{"compound": "Na3AlAsP", "space_group": "C2/m", "method": "HSEsol", "theoretical electronic band gap [eV]": 1.85}
{"compound": "HfSi", "space_group": "Cmcm", "system": "on the lattice of TiSi", "method": "DFT-HSE06", "theoretical electronic band gap [eV]": 0.00}
{"compound": "Ga4P4SZn", "space_group": "R3m", "system": "under biaxial strain of +1% in the (11-20) plane", "method": "HSE12", "theoretical electronic band gap [eV]": 2.45}
{"compound": "AsBiOZn", "space_group": "R-3m", "method": "DFT-HSE06", "theoretical electronic band gap [eV]": 0.63}